First-principles data

* ordered InAs₀.₂₅P₀.₇₅ (No. 215): HSE06 net magnetization 0.00 μB/atom
* 6H-perovskite NaBa₃Ru₂O₉, (0001) surface: r²SCAN E_vac − EF 3.17 eV
* ScCrO₄ (No. 35): r²SCAN+U average volume per atom 10.9 Å3/atom
* Ti2Ge (P-62m): r²SCAN, for the best-conducting or the mean polarisation (remark: above a zero of ε1 at 0.76 eV that is too damped to count) lowest plasmon energy for the most conductive or the average polarisation 18.23 eV